- Cs2Pb(NO3)2Cl2 (space group I4_1/amd): DFT-r2SCAN highest longitudinal-optic (LO) polar mode frequency 1499 cm⁻¹